{"formula": "low-density non-crystalline InGaZnO4 (mass density 4.75 g/cm³)", "case": "Ga atom (bonded to 4 O; 3.67 Å from the defect) at an O vacancy (charge 0; the missing O was bonded to 3 In and 1 Ga; nearest metals In at 2.0 Å, Ga at 2.0 Å, In at 2.2 Å, In at 2.5 Å and Zn at 3.5 Å)", "xc": "r2SCAN meta-GGA", "remark": "not checked against measurements; a learned potential made the glass; with the core hole its sign may differ", "initial-state chemical shift of the Ga 1s binding energy from its mean in the defect-free film [eV]": -0.72, "Ga 1s BE shift (initial state only, same atom, defective minus pristine) [eV]": -0.02}